First-principles data

Calculations on Y2Au4InSn (space group R-3m) with r2SCAN yield a theoretical E_gap of 0.00 eV. With HSE06, we obtain for YMgCuP2 (space group P3m1) a theoretical E_gap of 0.79 eV. Calculations on ZrCrSi (space group P4/nmm) with PBE yield a theoretical E_gap of 0.00 eV. With HSEsol, we obtain for Lu2O2IF (space group Cmcm) a theoretical E_gap of 5.45 eV.